1. an O vacancy near the interface of Al2O3 on In-terminated InP(001), 5.8 Å into the amorphous Al2O3 from interface 1, the upper cation-terminated (001) face of InP against Al2O3, at a site bonded to 3 Al: TASK (remark: one site in one model; shallow levels aren't counted; a nearby site is lower; a lower state of another sort isn't counted; a lower structure may be missing) q (E_VBM ≤ E_F ≤ E_CBM, InP) 2 e